Calculated properties

| compound | space group | system | functional | E<sub>surf</sub> [J m-2] |
|---|---|---|---|---|
| tetragonal TiV<sub>2</sub>Mn<sub>2</sub>(110) slab | I4/mmm | - | r²SCAN | 2.3 |
| Co8TaSe18 | R-3m | (0001) surface, no spin | r2SCAN+rVV10 | 0.2 |